Calculated properties

Y3Ag2 in P4/mbm, (100)-oriented surface, 8.3-Å-thick slab by DFT-PBE → surface energy 1.02 J/m2
CdZnSe2 in Pmc2_1, (010)-oriented surface, 14.4-Å-thick slab by PET-OMat-S+D3(BJ) (machine-learned potential) → surface energy 0.46 J/m2
MoGeSi in I4mm, (110) surface, 11.6 Å film by WC (remark: doubtful: it includes the strain energy of another functional's geometry) → surface energy 2.14 J/m2
CdZnTe2 in Cm, (010)-oriented surface, 11.1-Å-thick slab by bond-order (force field) → surface energy 0.65 J/m2
Ga3Sc2AlN6 in P31m, (10-10)-oriented surface, 14.8-Å-thick slab by MACE-MPA-0 (machine-learned potential) → surface energy 1.33 J/m2
RhIrO4 in Cmmm, (100) surface, 6.4 Å film by revPBE (remark: doubtful: it includes the strain energy of another functional's geometry) → surface energy 1.35 J/m2
TaWMo in Fmm2, (100)-oriented surface, 7.9-Å-thick slab by DFT-PBEsol → surface energy 3.79 J/m2
InGa2As3 in Cmc21, (010) surface, 3.5 Å film by PET-OMAD-S (machine-learned potential) → surface energy 0.48 J/m2
RuCuAl4 in I422, (100)-oriented surface, 12.0-Å-thick slab by DFT (LDA) → surface energy 2.02 J/m2
InGaS2 in Pmn2_1, (100)-oriented surface, 7.5-Å-thick slab by WC (remark: doubtful: it includes the strain energy of another functional's geometry) → surface energy 0.53 J/m2
GeZrO4 in Cmmm, (100) surface, 13.2 Å film by DFT-PBE → surface energy 0.72 J/m2
Cu3Sn in P6_3/mmc, (0001)-oriented surface, 8.6-Å-thick slab by r²SCAN+D3(BJ) (remark: doubtful: it includes the strain energy of another functional's geometry) → surface energy 1.47 J/m2
titanium(III) nitride, (001)-oriented surface, 14.7-Å-thick slab by DFT-PBEsol → surface energy 1.53 J/m2
InAlO3 in R3c, (11-20)-oriented surface, 7.8-Å-thick slab by DFT-PBE → surface energy 1.17 J/m2
B3 zinc monoxide, (110)-oriented surface, 11.3-Å-thick slab by MACE-MPA-0 (machine-learned potential) → surface energy 0.94 J/m2
orthorhombic lanthanum orthotantalate, (010)-oriented surface, 15.0-Å-thick slab by DFT-PBE → surface energy 0.67 J/m2
HfSnS4 in P2_1, (100)-oriented surface, 6.2-Å-thick slab by PET-OMAD-S (machine-learned potential) → surface energy 0.25 J/m2
MgAl2 in Cmcm, (100)-oriented surface, 8.3-Å-thick slab by PET-MAD-S 1.6 (machine-learned potential) → surface energy 0.93 J/m2
AlSb in I-4m2, (100) surface, 10.9 Å film by DFT-PBEsol → surface energy 0.54 J/m2
LiCu2F5 in Cmcm, (001)-oriented surface, 14.6-Å-thick slab by DFT-PBEsol → surface energy 0.30 J/m2
zirconium titanate in P2_1, (001)-oriented surface, 10.3-Å-thick slab by DFT-PBEsol (remark: doubtful: it includes the strain energy of another functional's geometry) → surface energy 2.28 J/m2
orthorhombic zinc germanium dinitride, (100)-oriented surface, 5.5-Å-thick slab by DFT-PBE → surface energy 1.34 J/m2
HgGeSe2 in Pmn2_1, (100)-oriented surface, 3.9-Å-thick slab by DFT-PBE (remark: doubtful: it includes the strain energy of another functional's geometry) → surface energy 0.08 J/m2
RuCoSi2 in P21, (100) surface, 13.8 Å film by DFT (LDA) (remark: doubtful: it includes the strain energy of another functional's geometry) → surface energy 2.93 J/m2